{"compound": "thortveitite (Sc2Si2O7)", "space_group": "C2/m", "system": "Ti substituting for Sc, 1 in 10", "method": "DFT (r2SCAN)", "remark": "doubtful: it includes the strain energy of another functional's geometry", "energy of substitution [eV]": 2.23}
{"compound": "PbSbS2Br", "space_group": "C2/m", "system": "P substituting for S (4-fold site), 1 in 12", "method": "DFT (PBEsol)", "energy of substitution [eV]": 1.67}
{"compound": "BaCd2CTe", "space_group": "P3m1", "system": "I substituting for Te, 1 in 6", "method": "PBE+D3", "remark": "doubtful: it includes the strain energy of another functional's geometry", "energy of substitution [eV]": -0.07}
{"compound": "Zn6S5Se", "space_group": "P3m1", "system": "As substituting for S (site 4 of 5), 1 in 15", "method": "DFT (PBEsol)", "energy of substitution [eV]": 2.57}
{"compound": "CsAgBr₂", "space_group": "P2₁/m", "system": "S on the Br site (S_Br) (4-fold site), 1 out of 16", "method": "LAK", "remark": "doubtful: it includes the strain energy of another functional's geometry", "energy of substitution [eV]": 2.02}
{"compound": "Mg₂Hg₂SeS₃", "space_group": "Fmm2", "system": "Br on the S site (Br_S) (site 1 of 2), 1 out of 12", "method": "DFT (PBEsol)", "energy of substitution [eV]": 0.30}
{"compound": "W₂MoGe₂Si₄", "space_group": "Fmm2", "system": "vanadium on the W site (next to 2 Ge and 8 Si), 1 out of 6", "method": "DFT (r2SCAN)", "energy of substitution [eV]": -0.34}
{"compound": "AlTaCSi", "space_group": "R3m", "system": "Ga on the Si site (Ga_Si), 1 out of 7", "method": "revTPSS", "remark": "doubtful: it includes the strain energy of another functional's geometry", "energy of substitution [eV]": 0.01}